Computed values

At the transition-state theory on optB88-vdW//r²SCAN+rVV10 level, MoO2Cl2 adsorbed on a full inhibitor layer of butanethiol (bound by BuSH → C4H9S* + H*; 0.8 per nm²) on adsorbate-free amorphous HfO2 (1.19 nm² cell, gas at 10 Pa) (remark: not checked against measurements; one patch of a glass that a learned potential made; with estimated vibrations) shows a log10 of the equilibrium fractional coverage by the intact molecule at 400 °C, ignoring reactions of 0.0.

At the transition-state theory on optB88-vdW//r²SCAN+rVV10 level, acetylacetone (enol) adsorbed on methylated amorphous SiO2 (a model of SiOCH), with 2.8 Si-CH3 and 1.4 OH per nm² (1.45 nm² cell, gas at 10 Pa) (remark: not checked against measurements; one patch of a glass that a learned potential made; the slab may have a lower form) shows a log10 of the equilibrium fractional coverage by the intact molecule at 250 °C, ignoring reactions of -4.5.

At the transition-state theory on optB88-vdW//r²SCAN+rVV10 level, MoCl5 adsorbed on a full inhibitor layer of aniline (bound by aniline → C6H6N* + ½ H2; 2.0 per nm²), less one molecule per cell, on bare tungsten(110) (1.48 nm² cell, gas at 10 Pa) (remark: not checked against measurements; with estimated vibrations) shows a log10 of the equilibrium fractional coverage by the intact molecule at 400 °C, ignoring reactions of 0.0.

According to transition-state theory on rev-vdW-DF2//r²SCAN+rVV10, BCl3 adsorbed on a-Si3N4 surface bearing 4.3 NH2 groups and 4.3 NH groups per nm² (1.16 nm² cell, gas at 10 Pa) (remark: not checked against measurements; includes a surface proton's move; one patch of a glass that a learned potential made; the slab has a lower form) has a log10 of the equilibrium fractional coverage by the intact molecule at 250 °C, ignoring reactions of 0.0.